{"compound": "attack by H2O2, with retention of its O–O bond, that ruptures the Si–O bond of a Si(OH)3-OSi(OH)3 cluster representing SiO2 in aqueous medium", "system": "3 additional explicit water molecules, 1 M etchant, associative mechanism", "method": "r²SCAN-D4/SMD//B3LYP-D4", "remark": "this method missed its lab check; the change with temperature is unreliable", "log10 of the Eyring rate constant per bond (s⁻¹) at 80 °C and 1 M etchant": 1.0}
{"compound": "α-cristobalite SiO2(101) with 4.9 Si-CH3 per nm²", "system": "surface C atom (bonded to 3 H, and to C of the adsorbate; 1.0 Å above the adsorbate-free surface's top heavy atom) beside reacted hexafluorobutadiene (turned into C5H3F6 (with CH3 from the slab, on Si)), coverage 0.61 per nm²", "method": "PBEsol ΔSCF on r²SCAN+rVV10 geometries", "remark": "its lab check passed, but had no case like this; other products may be lower", "C 1s core-level binding energy (CLBE, from the surface's pre-adsorption vacuum level, aligned to one measured peak) [eV]": 290.28}
{"compound": "HO2⁻-mediated Ge–Ge bond oxidation of the Ge model cluster Ge(GeH3)2(OH)–GeH3 in water", "system": "microsolvated by 3 additional waters, 1 mol/L etchant, concerted oxidation", "method": "ωB97M-V/SMD//B3LYP-D4", "remark": "this method missed its lab check; ωB97M-V's barriers for Ge and SiGe are far above those from measured etch rates", "gas-phase electronic term ΔE‡_gas of the Gibbs energy of activation at 25 °C [kJ mol⁻¹]": -71.6, "implicit solvation term in ΔG‡ (25 °C) [kJ mol⁻¹]": 95.2, "ΔZPVE term in ΔG‡ (25 °C) [kJ mol⁻¹]": 3.0, "thermal enthalpy term in the activation free energy at 25 °C [kJ mol⁻¹]": 1.6, "entropic component of the activation free energy (−TΔS, 25 °C) [kJ mol⁻¹]": 52.0}
{"compound": "HfZrO4", "space_group": "Pc, #7", "system": "Mg(Hf), M_tot = 1 μ_B at q = -1, M_tot = 0 μ_B at q = -2", "method": "DFT-HSE06", "remark": "one charge is never the lowest (negative U)", "mass-weighted displacement ΔQ between charge states -1 and -2 [amu^½ Å]": 2.79, "maximum atomic displacement between charge states -1 and -2 [Å]": 0.17}
{"compound": "gas-phase dissociative electron attachment e⁻ + InMeI → InI + CH3⁻", "method": "r²SCAN-D4//ωB97X-D3(BJ)", "remark": "not checked against measurements", "thermochemical threshold E_th(0 K) [eV]": 0.77}
{"compound": "bare Mo(110)", "system": "reaction SiH3(NiPr2) → SiH2(NiPr2)* + H* (SiH3(NiPr2) = (diisopropylamino)silane) at a full inhibitor layer of (dimethylamino)trimethylsilane (bound by SiMe3(NMe2) → SiC5H14N* + ½ H2; 2.0 per nm²), 1.54 nm² cell, gas at 10 Pa", "method": "transition-state theory on rev-vdW-DF2//r²SCAN+rVV10", "remark": "not checked against measurements; an upper limit; the inhibitors move aside, over an unknown barrier; with estimated vibrations", "log10 of the fraction of impinging molecules that react at 250 °C": 0.0}
{"compound": "grain boundary self-diffusion along the (11-22)[1-100] symmetric tilt boundary in hcp Ru", "method": "DFT-PBEsol", "remark": "the same calculation in r2SCAN missed its lab check", "energy barrier for ruthenium-vacancy migration parallel to [1-100] [eV]": 1.94, "energy barrier for ruthenium-vacancy migration parallel to [11-2-3] [eV]": 1.11, "E_m of the Ru self-interstitial along [1-100] [eV]": 1.92, "E_m of the Ru self-interstitial along [11-2-3] [eV]": 0.35}
{"compound": "self-trapped holes (a peroxide at charge +2) in amorphous InGaZnO4 (cooled at 270 K/ps)", "system": "Fermi level at the conduction band minimum, against the perfect film", "method": "HSE06 (relaxed in HSE06)", "remark": "a learned potential made the glass; not checked against measurements, and a related check on crystals missed", "standard deviation over sites at the top of the valence band of the formation energy (charge +2) [eV]": 0.17, "standard deviation over sites at the top of the valence band of the formation energy (charge +1) [eV]": 0.23}
{"compound": "rearranged m-HfO2(001) slab with HBr adsorbed on the bare surface at an areal density of 0.9 nm⁻²", "system": "1.05 nm² surface cell", "method": "r²SCAN+rVV10", "remark": "from a provisional projection", "mean ICOHP of the intact Hf–O back bonds before modification, for surface Hf bonded to 1 Br of the added atoms [eV]": -5.24, "average Hf-O back-bond ICOHP after surface modification (unbroken bonds, surface Hf with 1 added Br) [eV]": -4.75}
{"compound": "clean Cu(111) surface versus an a-SiO2 surface with 4.1 OH groups per nm²", "system": "initial uptake of bis(cyclopentadienyl)dimethylhafnium after the inhibitor (dimethylamino)trimethylsilane (100 Pa; a full layer wherever it stays), precursor partial pressure 10 Pa", "method": "transition-state theory on rev-vdW-DF2//r²SCAN+rVV10 (no better than guessing on published processes)", "remark": "this method missed its lab check on sticking probabilities; first steps on ideal surfaces, not a film's selectivity; one patch of a glass that a learned potential made; the limits are for a further step that takes 1 s or no time; the slab has a lower form; this approach missed its lab check on selectivity; uptake on Cu(111) may be too high; uptake on SiO2 is rough", "lower bound on log10(r_uptake on Cu(111) / r_uptake on SiO2) at 150 °C": 20.1, "lower bound on log10(r_uptake on Cu(111) / r_uptake on SiO2) at 250 °C": 16.0, "upper estimate of log10 of the uptake rate on Cu(111) relative to SiO2 at 150 °C": 25.8, "upper estimate of log10 of the uptake rate on Cu(111) relative to SiO2 at 250 °C": 20.8}
{"compound": "bare copper(111)", "system": "reaction C6H4N3* + H2 → benzotriazole + H* at a full inhibitor layer of benzotriazole (bound by benzotriazole → C6H4N3* + ½ H2; 4.7 per nm²), 1.48 nm² periodic slab, gas held at 10 Pa", "method": "transition-state theory on r²SCAN+rVV10", "remark": "this method missed its lab check on layers' densities and losses; other bonds change too", "log10(r_net / s⁻¹) per site at 150 °C, competing reactions neglected": -4.5, "log10(r_net / s⁻¹) per site at 250 °C, competing reactions neglected": -2.7, "log10(r_net / s⁻¹) per site at 350 °C, competing reactions neglected": -1.8, "log10(r_net / s⁻¹) per site at 450 °C, competing reactions neglected": -1.2}
{"compound": "CdI2-type HfS2", "system": "W(i), under the most favourable growth conditions for the dopant, Δμ_W = 0 eV relative to the elemental phase", "method": "r²SCAN+rVV10 with HSE06 band edges", "remark": "a lower state may be missing; not converged with the cell's size; not checked against measurements", "formation energy E_f of the defect with charge +4 for a Fermi level at the top of the valence band [eV]": -2.02}